First-principles data

compound & space group & functional & result & experiment \\
\hline
ZrRu$_{3}$C & No. 221 & r²SCAN & net spin moment 0.00 μB per atom & - \\
HfCl3 & P-62m & r2SCAN+rVV10 & E$_{f}$ -2.02 eV atom⁻¹ & HfCl3 (phase not stated): formation enthalpy -778 kJ/mol, or -2.02 eV/atom \\
TlU2O6 & Cmme & r²SCAN & mean atomic volume 17.2 Å3/atom & - \\
CuRhTeSe$_{3}$ & No. 2 & r²SCAN & crystal density 7.27 g/cc; energy above the lowest-energy combination of other phases 44 meV atom⁻¹; crystal binding energy relative to isolated atoms 3.49 eV atom⁻¹; density of states at the Fermi level 0.30 per eV per atom & - \\
Eu$_{2}$Pd$_{6}$B & No. 225 & r²SCAN & mean atomic volume 16.7 Å3/atom & - \\
KBiTc2O6 & R3 & HSE06+D3 & computed direct gap E$_{g}$^dir 2.55 eV; crystal density 7.38 g/cc & - \\
aluminium oxyfluoride & No. 160 & r²SCAN & crystal density 3.36 g/cc; energy above the lowest-energy combination of other phases 96 meV atom⁻¹; crystal binding energy relative to isolated atoms 5.90 eV atom⁻¹ & - \\
CsRb$_{2}$P & No. 186 & r2SCAN+rVV10 & net spin moment 0.00 μB per atom & - \\
GdSF & P4/nmm & r²SCAN & bulk modulus 111 GPa & - \\
BaCaZr$_{2}$O$_{6}$ & No. 63 & HSE06 & computed VBM–CBM gap 5.00 eV & - \\
Li$_{2}$FeO$_{3}$ & No. 9 & r2SCAN+U & energy above the lowest-energy combination of other phases 5 meV atom⁻¹ & - \\
NaLuTe$_{2}$ & No. 194 & r²SCAN & E$_{f}$ -1.47 eV atom⁻¹ & - \\